First-principles data

Formula & Symmetry & System & Method & Result \\
\hline
NiAg & Pm$\bar{3}$m & (110) facet, d$_{slab}$ = 17.0 Å & DFT-PBEsol & density of electronic states g(E) within roughly 0.2 eV on either side of the Fermi level 1.331 states/eV per atom; degree of spin polarisation around E$_F$ -63.76 %; maximum local spin moment 0.467 μ_B \\
PtPdSi$_2$ & Pmc2$_1$ & (010) facet, d$_{slab}$ = 12.2 Å & DFT-PBEsol & density of electronic states g(E) within roughly 0.2 eV on either side of the Fermi level 0.451 states/eV per atom \\
ScBN2 & C2/m & (001) surface, 9.9 Å film & BLYP & density of electronic states g(E) within roughly 0.2 eV on either side of the Fermi level 0.128 states/eV per atom \\
ZrTe2 & P-3m1 & sheet, 2 layers & optB88-vdW & density of electronic states g(E) within roughly 0.2 eV on either side of the Fermi level 0.314 states/eV per atom \\